DFT results

When the recoil ejection of GeBr2 from the surface of (100) germanium substrate, originally bare with buckled dimers in a p(2×2) pattern, that has taken up 12.5 × 10¹⁴ Br atoms cm⁻² (kick along the outward normal to the group GeBr2 as a whole, which has 2 Ge-Ge bonds to the surface and whose Ge lies 1.57 Å below the highest atom, 1.28 nm² cell at 0 K) is calculated with PBEsol on r2SCAN geometries (remark: the same calculation in r2SCAN missed its lab check on differences between elements' cohesive energies), the frozen-geometry removal energy E$_{rem}$ of neutral GeBr$_{2}$ is 2.05 eV. We ran PBEsol on r2SCAN geometries on the recoil ejection of H from the surface of (100) silicon substrate, originally bare with buckled dimers in a p(2×2) pattern, that has taken up 8.5 × 10¹⁴ H atoms cm⁻² (kick along the outward normal to the H atom, which has 1 H-Si bond to the surface and is outermost, 1.18 nm² cell at 0 K) (remark: the same calculation in r2SCAN missed its lab check on differences between elements' cohesive energies) and found that its unrelaxed removal energy of neutral H (all atoms fixed) is 3.51 eV.